DFT results

r2SCAN+D3(BJ)-ATM run on Mg2SiO4 (Cmc21), Ru substituting for Si, 1 in 6 (remark: doubtful: differences from other cells or methods may come from unequal k-meshes, smearings or other settings) finished: largest spin moment on one atom = 1.208 μB
PBEsol run on Sr2FeAlO6 (P4/mmm), Si substituting for Al, 1 in 4 finished: largest spin moment on one atom = 2.457 μB
r2SCAN run on Na₂AuCoO₄ (Amm2, no. 38), (010) facet, 5.4 Å thin film (remark: not the ground state) finished: largest spin moment on one atom = 1.626 μB
r2SCAN+rVV10 run on Ca₈Y₁₅PbO₃₂ (R-3m, no. 166) finished: largest spin moment on one atom = 0.201 μB
TASK run on gadolinium orthoaluminate perovskite finished: largest spin moment on one atom = 6.751 μB; vs expt.: ordered moment 6.1 μB (for Gd, below 0.83 of the Néel temperature, neutron diffraction)
PBEsol run on huntite-type TbAl₃B₄O₁₂ finished: largest spin moment on one atom = 5.814 μB
HSE06 run on Fe5O8 (C2/m), (100) surface, 14.3 Å film finished: largest spin moment on one atom = 4.185 μB
r2SCAN+rVV10 run on ilmenite-type nickel titanium oxide, (11-20) facet, 10.0 Å thin film (remark: not the ground state) finished: largest spin moment on one atom = 1.672 μB
PBEsol run on TiMnO₄ (Cccm, no. 66) finished: largest spin moment on one atom = 2.474 μB
r2SCAN run on nickel metasilicate (C2/c, no. 15), neutral O-site vacancy (site 1 of 3), 40 atoms per supercell finished: largest spin moment on one atom = 1.713 μB
rMS-RPBEl run on Np₂O₂IBr (Imma, no. 74) finished: largest spin moment on one atom = 3.926 μB
optB88-vdW run on ScCrS₃ (R-3, no. 148) finished: largest spin moment on one atom = 2.961 μB
mTASK run on CoBr2 (P-3m1), sheet, 4 layers finished: largest spin moment on one atom = 2.734 μB
PBEsol run on TiAgF₆ (P-1, no. 2) finished: largest spin moment on one atom = 0.592 μB
HISS run on MnPdO₄ (C2/m, no. 12), nanosheet, 1-layer slab (remark: not the ground state) finished: largest spin moment on one atom = 2.863 μB
PBEsol run on TiVO₄ (P2₁/m, no. 11), (010) facet, 11.0 Å thin film finished: largest spin moment on one atom = 0.915 μB
HSEsol run on ZrMo₃S₅Te₃ (P3m1, no. 156) finished: largest spin moment on one atom = 0.350 μB
r2SCAN+rVV10 run on Cs₂LiCrI₆ (P-3m1, no. 164) finished: largest spin moment on one atom = 3.195 μB
HSE06 run on Cs2OsCl5Br (I4mm), (100) surface, 3.6 Å film finished: largest spin moment on one atom = 1.427 μB
r2SCAN run on potassium manganese trichloride (P4/mbm, no. 127), (100) facet, 3.4 Å thin film (remark: not the ground state) finished: largest spin moment on one atom = 4.515 μB
r2SCAN run on Mn2FeWO6 (R3) finished: largest spin moment on one atom = 4.248 μB
LDA run on Rb₂LiCrI₆ (P-3m1, no. 164), (10-10) facet, 6.8 Å thin film finished: largest spin moment on one atom = 2.948 μB
r2SCAN run on SrAl4O7 (C2/c), Te substituting for Al (site 1 of 2), 1 in 8 (remark: doubtful: the result may have an error that comes from the set-up or the analysis) finished: largest spin moment on one atom = 0.203 μB
r2SCAN+D3(BJ)-ATM run on CuTa2O6 (Immm) finished: largest spin moment on one atom = 0.677 μB